Computed values

crystal, symmetry, system, functional, remark, total magnetization of the cell [μB], largest local spin magnetic moment μ_spin [μB]
In3GaTeSe3, R3m, "Sn dopant on a Ga site (Sn(Ga)), 1 of 4 replaced", HSE06+D3(BJ), doubtful, 0.250, 0.049
double perovskite lanthanum zinc titanate, -, "Cl dopant on an O site (Cl(O)) (site 3 of 3), 1 of 24 replaced", DFT-r2SCAN, -, 1, 0.613